Relaxed structures from a DFT study of V on Ta's site at the ⟨100⟩ edge dislocation in Ta (Im-3m)

They can include metastable forms and reference structures, such as a clean host or a free molecule. Learned potentials proposed many of the starting structures, and made any amorphous part.

The defect in the dipole's cell (Ta407V), relaxed in PBEsol with the first 196 atoms held:
408
Lattice="28.0768 0 0 0.112 27.8346 2.3206 0 0 9.2825" pbc="T T T"
Ta 12.309 1.242 2.318
Ta 5.327 1.472 2.318
Ta 8.729 1.502 2.318
Ta 14.313 3.249 2.318
Ta 3.347 3.497 2.319
Ta 10.697 3.538 2.317
Ta 7.019 3.828 2.317
Ta 16.106 5.436 2.319
Ta 26.097 5.458 2.318
Ta 1.37 5.593 2.318
Ta 12.763 5.572 2.317
Ta 4.778 5.749 2.321
Ta 9.258 5.774 2.313
Ta 17.836 7.697 2.318
Ta 21.106 7.659 2.319
Ta 24.381 7.711 2.319
Ta 14.589 7.81 2.318
Ta 27.636 7.831 2.318
Ta 2.739 8.019 2.319
Ta 11.427 8.005 2.315
Ta 5.71 8.284 2.317
Ta 8.484 8.375 2.315
Ta 19.503 10.005 2.319
Ta 22.727 10.01 2.32
Ta 16.317 10.117 2.317
Ta 25.921 10.127 2.32
Ta 0.963 10.323 2.319
Ta 13.211 10.316 2.317
Ta 4.005 10.595 2.318
Ta 10.188 10.617 2.316
Ta 7.082 10.804 2.316
Ta 14.852 12.637 2.318
Ta 2.404 12.882 2.318
Ta 11.787 12.89 2.317
Ta 5.515 13.109 2.318
Ta 8.672 13.114 2.316
Ta 3.933 15.4 2.317
Ta 10.266 15.406 2.318
Ta 7.101 15.495 2.317
Ta 5.497 17.825 2.317
Ta 8.721 17.83 2.318
Ta 10.388 20.138 2.319
Ta 7.118 20.176 2.318
Ta 5.461 22.47 2.318
Ta 8.789 22.482 2.318
Ta 10.51 24.734 2.319
Ta 7.131 24.783 2.318
Ta 5.442 27.041 2.318
Ta 8.841 27.06 2.318
Ta 3.553 1.359 4.638
Ta 10.469 1.425 4.638
Ta 7.043 1.525 4.638
Ta 1.551 3.376 4.639
Ta 12.562 3.352 4.638
Ta 5.207 3.688 4.639
Ta 8.789 3.801 4.638
Ta 17.769 5.387 4.64
Ta 24.431 5.407 4.639
Ta 14.436 5.5 4.639
Ta 27.765 5.52 4.638
Ta 11.097 5.629 4.637
Ta 3.053 5.663 4.64
Ta 6.778 5.936 4.645
Ta 16.206 7.748 4.639
Ta 19.47 7.666 4.639
Ta 22.744 7.674 4.64
Ta 26.014 7.767 4.639
Ta 1.161 7.909 4.639
Ta 12.992 7.902 4.637
Ta 4.266 8.111 4.638
Ta 9.918 8.076 4.635
Ta 7.119 8.6 4.637
Ta 17.903 10.046 4.639
Ta 21.115 9.994 4.641
Ta 24.33 10.056 4.641
Ta 14.75 10.207 4.638
Ta 27.495 10.216 4.64
Ta 2.487 10.444 4.639
Ta 11.692 10.442 4.636
Ta 5.509 10.768 4.638
Ta 8.679 10.779 4.637
Ta 0.867 12.76 4.639
Ta 13.315 12.758 4.638
Ta 3.943 13.016 4.638
Ta 10.246 13.026 4.637
Ta 7.096 13.143 4.637
Ta 11.829 15.316 4.639
Ta 5.514 15.464 4.637
Ta 8.687 15.472 4.638
Ta 7.109 17.841 4.638
Ta 10.322 17.789 4.639
Ta 5.48 20.161 4.638
Ta 8.754 20.169 4.639
Ta 7.124 22.491 4.639
Ta 5.441 24.76 4.639
Ta 8.823 24.775 4.639
Ta 10.546 27.007 4.639
Ta 7.143 27.07 4.639
Ta 12.309 1.242 6.959
Ta 5.327 1.472 6.959
Ta 8.729 1.501 6.959
Ta 14.313 3.249 6.96
Ta 3.347 3.497 6.96
Ta 10.697 3.538 6.958
Ta 7.019 3.828 6.959
Ta 16.106 5.436 6.96
Ta 26.097 5.458 6.959
Ta 1.37 5.593 6.959
Ta 12.763 5.572 6.958
Ta 4.778 5.749 6.962
Ta 9.258 5.774 6.954
Ta 17.836 7.697 6.96
Ta 21.106 7.659 6.961
Ta 24.381 7.711 6.96
Ta 14.589 7.81 6.959
Ta 27.636 7.831 6.959
Ta 2.739 8.019 6.96
Ta 11.427 8.005 6.956
Ta 5.71 8.284 6.958
Ta 8.484 8.375 6.956
Ta 19.503 10.005 6.96
Ta 22.727 10.01 6.962
Ta 16.317 10.117 6.959
Ta 25.921 10.127 6.961
Ta 0.963 10.323 6.96
Ta 13.211 10.316 6.958
Ta 4.005 10.595 6.959
Ta 10.188 10.617 6.957
Ta 7.082 10.804 6.958
Ta 14.852 12.637 6.959
Ta 2.404 12.882 6.959
Ta 11.787 12.89 6.958
Ta 5.515 13.109 6.959
Ta 8.672 13.114 6.957
Ta 3.933 15.4 6.958
Ta 10.266 15.406 6.959
Ta 7.101 15.495 6.958
Ta 5.497 17.825 6.958
Ta 8.721 17.83 6.959
Ta 10.388 20.138 6.96
Ta 7.118 20.176 6.959
Ta 5.461 22.47 6.96
Ta 8.789 22.482 6.959
Ta 10.51 24.734 6.96
Ta 7.131 24.783 6.959
Ta 5.442 27.041 6.959
Ta 8.841 27.06 6.96
Ta 3.553 1.359 9.279
Ta 10.469 1.425 9.279
Ta 7.043 1.525 9.279
Ta 1.551 3.376 9.28
Ta 12.562 3.352 9.279
Ta 5.206 3.688 9.28
Ta 8.789 3.801 9.279
Ta 17.769 5.387 9.281
Ta 24.431 5.407 9.279
Ta 14.436 5.5 9.28
Ta 27.765 5.52 9.279
Ta 11.097 5.629 9.277
Ta 3.053 5.663 9.281
Ta 6.778 5.936 9.285
Ta 16.206 7.748 9.28
Ta 19.47 7.666 9.28
Ta 22.744 7.674 9.281
Ta 26.014 7.767 9.28
Ta 1.161 7.909 9.28
Ta 12.992 7.902 9.277
Ta 4.266 8.111 9.279
Ta 9.918 8.076 9.276
Ta 7.119 8.6 9.277
Ta 17.903 10.046 9.279
Ta 21.115 9.994 9.281
Ta 24.33 10.056 9.282
Ta 14.75 10.207 9.279
Ta 27.495 10.216 9.28
Ta 2.487 10.444 9.28
Ta 11.692 10.442 9.277
Ta 5.509 10.768 9.279
Ta 8.679 10.779 9.277
Ta 0.867 12.76 9.28
Ta 13.315 12.758 9.279
Ta 3.943 13.016 9.279
Ta 10.246 13.026 9.278
Ta 7.096 13.143 9.278
Ta 11.829 15.316 9.28
Ta 5.514 15.464 9.278
Ta 8.687 15.472 9.279
Ta 7.109 17.841 9.278
Ta 10.322 17.789 9.28
Ta 5.48 20.161 9.279
Ta 8.754 20.169 9.28
Ta 7.125 22.491 9.279
Ta 5.441 24.76 9.28
Ta 8.823 24.775 9.28
Ta 10.546 27.007 9.279
Ta 7.143 27.07 9.279
Ta 19.384 0.766 2.318
Ta 22.783 0.791 2.319
Ta 15.958 0.904 2.319
Ta 26.245 0.962 2.319
Ta 1.745 1.219 2.318
Ta 21.091 3.045 2.319
Ta 17.714 3.096 2.318
Ta 24.464 3.123 2.318
Ta 27.883 3.277 2.318
Ta 19.436 5.349 2.319
Ta 22.762 5.365 2.318
Ta 21.128 12.349 2.318
Ta 17.965 12.426 2.318
Ta 24.288 12.446 2.319
Ta 27.398 12.645 2.319
Ta 19.56 14.726 2.317
Ta 22.709 14.755 2.313
Ta 16.436 14.926 2.318
Ta 25.804 14.967 2.316
Ta 0.809 15.194 2.318
Ta 13.369 15.195 2.319
Ta 21.147 17.053 2.311
Ta 18.012 17.178 2.315
Ta 24.192 17.282 2.31
Ta 14.994 17.508 2.323
Ta 27.242 17.515 2.318
Ta 2.297 17.702 2.317
Ta 11.902 17.717 2.32
Ta 19.662 19.355 2.328
Ta 22.458 19.631 2.312
Ta 16.764 19.826 2.328
Ta 25.476 19.83 2.316
Ta 0.59 19.995 2.319
Ta 13.63 20.029 2.322
Ta 3.844 20.118 2.317
Ta 19.065 21.993 2.27
Ta 23.502 22.106 2.317
Ta 26.874 22.241 2.319
Ta 15.466 22.272 2.321
Ta 2.133 22.371 2.318
Ta 12.12 22.403 2.319
Ta 21.238 23.992 2.318
Ta 17.582 24.25 2.313
Ta 24.927 24.36 2.318
Ta 0.358 24.564 2.319
Ta 13.919 24.588 2.321
Ta 3.759 24.712 2.318
Ta 19.504 26.31 2.31
Ta 22.906 26.359 2.319
Ta 15.946 26.566 2.317
Ta 26.509 26.635 2.319
Ta 1.992 26.885 2.317
Ta 12.276 26.921 2.319
Ta 17.681 0.817 4.641
Ta 21.081 0.756 4.642
Ta 24.498 0.856 4.641
Ta 14.172 1.047 4.639
Ta 28.024 1.087 4.639
Ta 19.4 3.055 4.64
Ta 22.78 3.073 4.639
Ta 16.022 3.161 4.639
Ta 26.161 3.19 4.639
Ta 21.098 5.342 4.64
Ta 19.543 12.36 4.64
Ta 22.712 12.377 4.641
Ta 16.399 12.516 4.639
Ta 25.852 12.534 4.64
Ta 21.134 14.698 4.64
Ta 17.986 14.795 4.641
Ta 24.269 14.841 4.64
Ta 14.907 15.072 4.64
Ta 27.343 15.081 4.639
Ta 2.361 15.307 4.638
Ta 19.545 17.051 4.64
Ta 22.697 17.103 4.639
Ta 16.517 17.373 4.641
Ta 25.711 17.406 4.639
Ta 0.718 17.616 4.638
Ta 13.464 17.626 4.64
Ta 3.892 17.775 4.637
Ta 21.068 19.28 4.64
Ta 18.266 19.723 4.642
Ta 23.936 19.74 4.639
Ta 15.222 19.928 4.642
Ta 27.059 19.926 4.639
Ta 2.212 20.059 4.638
Ta 12.016 20.092 4.639
Ta 21.534 21.928 4.633
Ta 17.171 22.206 4.643
Ta 25.191 22.175 4.638
Ta 0.472 22.311 4.639
Ta 13.797 22.34 4.639
Ta 3.796 22.423 4.639
Ta 10.455 22.452 4.638
Ta 19.454 24.015 4.639
Ta 23.06 24.173 4.638
Ta 15.7 24.468 4.639
Ta 26.7 24.467 4.639
Ta 2.07 24.647 4.639
Ta 12.207 24.672 4.639
Ta 21.182 26.303 4.639
Ta 17.775 26.391 4.64
Ta 24.695 26.49 4.639
Ta 0.222 26.764 4.638
Ta 14.08 26.769 4.639
Ta 3.73 26.98 4.638
Ta 19.381 0.766 6.96
Ta 22.783 0.788 6.96
Ta 15.958 0.901 6.96
Ta 26.247 0.963 6.96
Ta 1.744 1.219 6.959
Ta 21.092 3.048 6.96
Ta 17.712 3.096 6.96
Ta 24.464 3.122 6.959
Ta 27.883 3.277 6.96
Ta 19.435 5.35 6.96
Ta 22.762 5.364 6.96
Ta 21.128 12.349 6.964
Ta 17.964 12.426 6.961
Ta 24.288 12.446 6.962
Ta 27.399 12.645 6.96
Ta 19.56 14.726 6.965
Ta 22.71 14.755 6.966
Ta 16.435 14.926 6.963
Ta 25.804 14.967 6.964
Ta 0.81 15.194 6.959
Ta 13.369 15.195 6.959
Ta 21.147 17.052 6.97
Ta 18.011 17.176 6.966
Ta 24.192 17.284 6.967
Ta 14.994 17.509 6.959
Ta 27.242 17.515 6.96
Ta 2.297 17.702 6.958
Ta 11.902 17.717 6.959
Ta 19.66 19.352 6.955
Ta 22.456 19.633 6.967
Ta 16.764 19.826 6.957
Ta 25.476 19.831 6.961
Ta 0.591 19.995 6.958
Ta 13.63 20.029 6.958
Ta 3.844 20.118 6.958
Ta 19.071 21.991 7.028
Ta 23.503 22.108 6.956
Ta 26.874 22.241 6.958
Ta 15.466 22.272 6.961
Ta 2.133 22.371 6.96
Ta 12.12 22.403 6.958
Ta 21.239 23.994 6.961
Ta 17.583 24.248 6.966
Ta 24.927 24.361 6.957
Ta 0.358 24.564 6.958
Ta 13.919 24.587 6.956
Ta 3.759 24.712 6.959
Ta 19.504 26.31 6.967
Ta 22.906 26.359 6.959
Ta 15.946 26.566 6.961
Ta 26.509 26.635 6.96
Ta 1.991 26.885 6.959
Ta 12.276 26.921 6.958
Ta 17.682 0.817 9.278
Ta 21.081 0.756 9.278
Ta 24.498 0.856 9.28
Ta 14.172 1.047 9.281
Ta 28.024 1.088 9.281
Ta 19.4 3.054 9.28
Ta 22.78 3.073 9.28
Ta 16.022 3.161 9.28
Ta 26.161 3.19 9.28
Ta 21.099 5.342 9.28
Ta 19.544 12.367 9.281
Ta 22.712 12.384 9.282
Ta 16.399 12.515 9.28
Ta 25.85 12.536 9.281
Ta 21.132 14.722 9.281
Ta 17.99 14.804 9.282
Ta 24.265 14.854 9.281
Ta 14.903 15.064 9.281
Ta 27.345 15.076 9.28
Ta 2.361 15.308 9.28
Ta 19.561 17.108 9.282
Ta 22.666 17.171 9.28
Ta 16.509 17.355 9.282
Ta 25.71 17.403 9.28
Ta 0.719 17.615 9.279
Ta 13.461 17.625 9.281
Ta 3.892 17.776 9.278
Ta 21.001 19.527 9.28
Ta 18.22 19.695 9.284
Ta 23.927 19.745 9.279
Ta 15.214 19.922 9.283
Ta 27.064 19.921 9.28
Ta 2.212 20.061 9.279
Ta 12.016 20.092 9.28
V 21.83 22.033 9.273
Ta 17.132 22.201 9.283
Ta 25.202 22.168 9.279
Ta 0.469 22.309 9.28
Ta 13.792 22.337 9.281
Ta 3.796 22.424 9.28
Ta 10.455 22.452 9.279
Ta 19.525 23.967 9.281
Ta 23.066 24.17 9.28
Ta 15.67 24.477 9.28
Ta 26.704 24.464 9.28
Ta 2.069 24.647 9.28
Ta 12.206 24.671 9.28
Ta 21.185 26.309 9.28
Ta 17.778 26.374 9.28
Ta 24.697 26.487 9.281
Ta 0.22 26.763 9.28
Ta 14.072 26.772 9.279
Ta 3.73 26.981 9.279

The defect in the dipole's cell (Ta407V), relaxed in PBEsol with the first 194 atoms held:
408
Lattice="28.0768 0 0 0.112 27.8346 2.3206 0 0 9.2825" pbc="T T T"
Ta 19.383 0.775 2.318
Ta 22.782 0.793 2.319
Ta 15.951 0.914 2.319
Ta 26.24 0.953 2.319
Ta 17.715 3.101 2.318
Ta 21.093 3.052 2.319
Ta 24.468 3.122 2.318
Ta 14.313 3.249 2.318
Ta 27.883 3.274 2.318
Ta 3.347 3.497 2.319
Ta 10.697 3.538 2.317
Ta 7.019 3.828 2.317
Ta 16.106 5.436 2.319
Ta 19.435 5.353 2.319
Ta 22.764 5.365 2.319
Ta 26.097 5.458 2.318
Ta 1.37 5.593 2.318
Ta 12.763 5.572 2.317
Ta 4.778 5.749 2.321
Ta 9.258 5.774 2.313
Ta 17.836 7.697 2.318
Ta 21.106 7.659 2.319
Ta 24.381 7.711 2.319
Ta 14.589 7.81 2.318
Ta 27.636 7.831 2.318
Ta 2.739 8.019 2.319
Ta 11.427 8.005 2.315
Ta 5.71 8.284 2.317
Ta 8.484 8.375 2.315
Ta 19.503 10.005 2.319
Ta 22.727 10.01 2.32
Ta 16.317 10.117 2.317
Ta 25.921 10.127 2.32
Ta 0.963 10.323 2.319
Ta 13.211 10.316 2.317
Ta 21.123 12.34 2.32
Ta 17.958 12.429 2.319
Ta 24.292 12.435 2.32
Ta 19.552 14.721 2.321
Ta 22.71 14.726 2.319
Ta 21.143 17.031 2.32
Ta 19.74 19.46 2.322
Ta 22.514 19.551 2.32
Ta 18.967 22.061 2.325
Ta 23.446 22.086 2.318
Ta 21.206 24.007 2.319
Ta 19.495 26.333 2.319
Ta 22.897 26.362 2.319
Ta 17.678 0.828 4.639
Ta 21.081 0.765 4.639
Ta 24.498 0.855 4.64
Ta 19.401 3.06 4.639
Ta 22.783 3.075 4.639
Ta 16.023 3.164 4.639
Ta 26.164 3.188 4.639
Ta 1.551 3.376 4.639
Ta 12.562 3.352 4.638
Ta 5.207 3.688 4.639
Ta 8.789 3.801 4.638
Ta 21.1 5.344 4.639
Ta 17.769 5.387 4.64
Ta 24.431 5.407 4.639
Ta 14.436 5.5 4.639
Ta 27.765 5.52 4.638
Ta 11.097 5.629 4.637
Ta 3.053 5.663 4.64
Ta 6.778 5.936 4.645
Ta 16.206 7.748 4.639
Ta 19.47 7.666 4.639
Ta 22.744 7.674 4.64
Ta 26.014 7.767 4.639
Ta 1.161 7.909 4.639
Ta 12.992 7.902 4.637
Ta 4.266 8.111 4.638
Ta 9.918 8.076 4.635
Ta 7.119 8.6 4.637
Ta 17.903 10.046 4.639
Ta 21.115 9.994 4.641
Ta 24.33 10.056 4.641
Ta 14.75 10.207 4.638
Ta 27.495 10.216 4.64
Ta 19.537 12.363 4.64
Ta 22.71 12.371 4.641
Ta 16.396 12.52 4.639
Ta 25.858 12.526 4.64
Ta 21.129 14.691 4.641
Ta 17.979 14.809 4.641
Ta 24.281 14.818 4.64
Ta 19.545 17.056 4.641
Ta 22.715 17.067 4.64
Ta 21.105 19.235 4.641
Ta 21.446 21.899 4.638
Ta 19.435 24.034 4.64
Ta 23.018 24.146 4.639
Ta 21.181 26.31 4.64
Ta 17.755 26.41 4.64
Ta 24.671 26.476 4.64
Ta 19.383 0.775 6.96
Ta 22.782 0.793 6.96
Ta 15.951 0.914 6.96
Ta 26.24 0.953 6.96
Ta 17.715 3.101 6.96
Ta 21.093 3.052 6.96
Ta 24.468 3.122 6.959
Ta 14.313 3.249 6.96
Ta 27.883 3.274 6.959
Ta 3.347 3.497 6.96
Ta 10.697 3.538 6.958
Ta 7.019 3.828 6.959
Ta 16.106 5.436 6.96
Ta 19.435 5.353 6.96
Ta 22.764 5.365 6.96
Ta 26.097 5.458 6.959
Ta 1.37 5.593 6.959
Ta 12.763 5.572 6.958
Ta 4.778 5.749 6.962
Ta 9.258 5.774 6.954
Ta 17.836 7.697 6.96
Ta 21.106 7.659 6.961
Ta 24.381 7.711 6.96
Ta 14.589 7.81 6.959
Ta 27.636 7.831 6.959
Ta 2.739 8.019 6.96
Ta 11.427 8.005 6.956
Ta 5.71 8.284 6.958
Ta 8.484 8.375 6.956
Ta 19.503 10.005 6.96
Ta 22.727 10.01 6.962
Ta 16.317 10.117 6.959
Ta 25.921 10.127 6.961
Ta 0.963 10.323 6.96
Ta 13.211 10.316 6.958
Ta 21.123 12.34 6.962
Ta 17.958 12.429 6.96
Ta 24.292 12.435 6.961
Ta 19.552 14.721 6.962
Ta 22.71 14.726 6.961
Ta 21.143 17.031 6.961
Ta 19.741 19.461 6.963
Ta 22.515 19.551 6.961
Ta 18.966 22.062 6.966
Ta 23.446 22.086 6.959
Ta 21.206 24.007 6.961
Ta 19.495 26.333 6.96
Ta 22.897 26.362 6.96
Ta 17.678 0.828 9.28
Ta 21.081 0.765 9.28
Ta 24.498 0.855 9.281
Ta 19.401 3.06 9.28
Ta 22.783 3.075 9.28
Ta 16.023 3.164 9.28
Ta 26.164 3.188 9.28
Ta 1.551 3.376 9.28
Ta 12.562 3.352 9.279
Ta 5.206 3.688 9.28
Ta 8.789 3.801 9.279
Ta 21.1 5.343 9.28
Ta 17.769 5.387 9.281
Ta 24.431 5.407 9.279
Ta 14.436 5.5 9.28
Ta 27.765 5.52 9.279
Ta 11.097 5.629 9.277
Ta 3.053 5.663 9.281
Ta 6.778 5.936 9.285
Ta 16.206 7.748 9.28
Ta 19.47 7.666 9.28
Ta 22.744 7.674 9.281
Ta 26.014 7.767 9.28
Ta 1.161 7.909 9.28
Ta 12.992 7.902 9.277
Ta 4.266 8.111 9.279
Ta 9.918 8.076 9.276
Ta 7.119 8.6 9.277
Ta 17.903 10.046 9.279
Ta 21.115 9.994 9.281
Ta 24.33 10.056 9.282
Ta 14.75 10.207 9.279
Ta 27.495 10.216 9.28
Ta 19.537 12.363 9.281
Ta 22.71 12.371 9.282
Ta 16.395 12.52 9.279
Ta 25.858 12.526 9.28
Ta 21.129 14.691 9.282
Ta 17.979 14.809 9.282
Ta 24.282 14.818 9.281
Ta 19.545 17.056 9.282
Ta 22.715 17.067 9.281
Ta 21.105 19.235 9.282
Ta 21.447 21.899 9.277
Ta 19.435 24.034 9.281
Ta 23.018 24.146 9.28
Ta 21.181 26.31 9.28
Ta 17.755 26.41 9.281
Ta 24.671 26.476 9.281
Ta 1.741 1.214 2.318
Ta 12.308 1.242 2.318
Ta 5.327 1.47 2.319
Ta 8.729 1.5 2.318
Ta 4.005 10.596 2.318
Ta 10.188 10.618 2.316
Ta 7.081 10.805 2.317
Ta 14.85 12.639 2.318
Ta 27.405 12.642 2.319
Ta 2.405 12.884 2.318
Ta 11.785 12.893 2.317
Ta 5.515 13.109 2.318
Ta 8.672 13.114 2.316
Ta 16.435 14.946 2.32
Ta 25.823 14.954 2.319
Ta 0.825 15.197 2.318
Ta 13.369 15.201 2.319
Ta 3.937 15.404 2.317
Ta 10.261 15.411 2.318
Ta 7.101 15.498 2.317
Ta 18.034 17.218 2.32
Ta 24.221 17.239 2.319
Ta 15.009 17.521 2.32
Ta 27.266 17.513 2.319
Ta 2.311 17.713 2.318
Ta 11.9 17.723 2.319
Ta 5.5 17.832 2.317
Ta 8.718 17.837 2.317
Ta 16.795 19.829 2.322
Ta 25.487 19.815 2.319
Ta 0.595 20.003 2.319
Ta 13.629 20.024 2.319
Ta 3.861 20.125 2.318
Ta 10.371 20.138 2.318
Ta 7.118 20.176 2.317
Ta 26.859 22.24 2.319
Ta 15.455 22.261 2.32
Ta 2.136 22.372 2.32
Ta 12.109 22.394 2.318
Ta 5.464 22.464 2.318
Ta 8.786 22.476 2.317
Ta 17.524 24.296 2.319
Ta 24.879 24.336 2.318
Ta 0.347 24.558 2.319
Ta 13.906 24.583 2.318
Ta 3.762 24.708 2.319
Ta 10.504 24.729 2.319
Ta 7.132 24.782 2.318
Ta 15.912 26.591 2.319
Ta 26.487 26.618 2.319
Ta 1.987 26.878 2.318
Ta 12.271 26.918 2.318
Ta 5.442 27.04 2.318
Ta 8.841 27.059 2.318
Ta 14.16 1.057 4.639
Ta 28.018 1.077 4.639
Ta 3.553 1.357 4.639
Ta 10.47 1.424 4.638
Ta 7.043 1.523 4.638
Ta 2.487 10.445 4.64
Ta 11.692 10.443 4.637
Ta 5.509 10.77 4.639
Ta 8.679 10.781 4.637
Ta 0.868 12.762 4.639
Ta 13.313 12.76 4.638
Ta 3.944 13.019 4.639
Ta 10.245 13.029 4.638
Ta 7.096 13.148 4.638
Ta 14.906 15.078 4.64
Ta 27.361 15.076 4.64
Ta 2.372 15.313 4.64
Ta 11.824 15.32 4.64
Ta 5.515 15.469 4.64
Ta 8.686 15.477 4.641
Ta 16.53 17.394 4.641
Ta 25.739 17.39 4.639
Ta 0.735 17.621 4.64
Ta 13.469 17.63 4.641
Ta 3.903 17.785 4.641
Ta 7.109 17.845 4.637
Ta 10.312 17.796 4.643
Ta 23.959 19.724 4.639
Ta 18.305 19.759 4.643
Ta 15.23 19.933 4.641
Ta 27.065 19.925 4.639
Ta 2.22 20.067 4.639
Ta 12.009 20.086 4.638
Ta 17.125 22.207 4.641
Ta 25.174 22.171 4.639
Ta 0.466 22.312 4.641
Ta 13.782 22.332 4.64
Ta 3.803 22.42 4.643
Ta 10.445 22.441 4.641
Ta 7.125 22.487 4.639
Ta 15.658 24.482 4.639
Ta 26.677 24.457 4.639
Ta 2.067 24.642 4.641
Ta 12.195 24.666 4.64
Ta 5.443 24.755 4.644
Ta 8.822 24.77 4.643
Ta 0.211 26.754 4.639
Ta 14.059 26.775 4.639
Ta 3.728 26.976 4.639
Ta 10.545 27.003 4.639
Ta 7.143 27.065 4.639
Ta 5.511 20.161 4.676
Ta 8.723 20.169 4.677
Ta 1.741 1.214 6.959
Ta 12.308 1.242 6.959
Ta 5.327 1.47 6.958
Ta 8.729 1.499 6.958
Ta 4.005 10.597 6.96
Ta 10.188 10.619 6.958
Ta 7.081 10.806 6.958
Ta 14.85 12.638 6.959
Ta 27.405 12.642 6.96
Ta 2.405 12.884 6.959
Ta 11.784 12.893 6.958
Ta 5.516 13.113 6.959
Ta 8.671 13.119 6.957
Ta 16.436 14.946 6.961
Ta 25.822 14.953 6.96
Ta 0.825 15.196 6.96
Ta 13.369 15.2 6.96
Ta 3.94 15.41 6.958
Ta 10.258 15.417 6.959
Ta 7.101 15.507 6.958
Ta 18.035 17.218 6.961
Ta 24.22 17.239 6.96
Ta 15.011 17.519 6.961
Ta 27.263 17.512 6.96
Ta 2.311 17.71 6.959
Ta 11.899 17.72 6.96
Ta 5.525 17.867 6.958
Ta 8.692 17.874 6.959
Ta 16.796 19.83 6.963
Ta 25.487 19.816 6.96
Ta 0.593 20.002 6.96
Ta 13.632 20.024 6.961
Ta 3.85 20.123 6.959
Ta 10.381 20.136 6.959
V 7.119 20.177 6.958
Ta 26.856 22.24 6.96
Ta 15.458 22.262 6.961
Ta 2.135 22.373 6.961
Ta 5.494 22.425 6.959
Ta 8.757 22.439 6.959
Ta 12.111 22.396 6.959
Ta 17.525 24.297 6.96
Ta 24.879 24.337 6.959
Ta 0.346 24.558 6.96
Ta 13.907 24.584 6.959
Ta 3.767 24.7 6.96
Ta 10.5 24.722 6.96
Ta 7.132 24.772 6.959
Ta 15.913 26.592 6.96
Ta 26.486 26.618 6.96
Ta 1.989 26.877 6.959
Ta 12.27 26.917 6.959
Ta 5.443 27.036 6.959
Ta 8.84 27.055 6.96
Ta 5.51 20.161 9.241
Ta 8.724 20.169 9.241
Ta 14.16 1.057 9.28
Ta 28.017 1.078 9.281
Ta 3.553 1.358 9.28
Ta 10.469 1.424 9.279
Ta 7.042 1.524 9.28
Ta 2.487 10.445 9.281
Ta 11.692 10.443 9.278
Ta 5.509 10.77 9.279
Ta 8.679 10.781 9.278
Ta 0.868 12.762 9.28
Ta 13.313 12.76 9.279
Ta 3.944 13.019 9.279
Ta 10.245 13.029 9.278
Ta 7.096 13.148 9.278
Ta 14.906 15.078 9.28
Ta 27.361 15.076 9.28
Ta 2.372 15.313 9.278
Ta 11.824 15.32 9.279
Ta 5.515 15.469 9.275
Ta 8.685 15.477 9.276
Ta 16.53 17.394 9.283
Ta 25.739 17.39 9.28
Ta 0.735 17.621 9.279
Ta 13.469 17.63 9.28
Ta 3.903 17.785 9.275
Ta 7.109 17.845 9.279
Ta 10.312 17.796 9.277
Ta 23.959 19.724 9.281
Ta 18.306 19.759 9.284
Ta 15.23 19.933 9.283
Ta 27.065 19.925 9.281
Ta 2.22 20.067 9.281
Ta 12.009 20.086 9.281
Ta 17.125 22.206 9.283
Ta 25.173 22.171 9.28
Ta 0.466 22.311 9.281
Ta 13.782 22.332 9.28
Ta 3.803 22.42 9.278
Ta 10.445 22.442 9.276
Ta 7.125 22.487 9.279
Ta 15.658 24.482 9.281
Ta 26.677 24.457 9.28
Ta 2.067 24.641 9.279
Ta 12.195 24.666 9.279
Ta 5.443 24.754 9.276
Ta 8.822 24.77 9.276
Ta 0.211 26.754 9.279
Ta 14.059 26.775 9.28
Ta 3.728 26.976 9.278
Ta 10.545 27.004 9.279
Ta 7.143 27.066 9.28
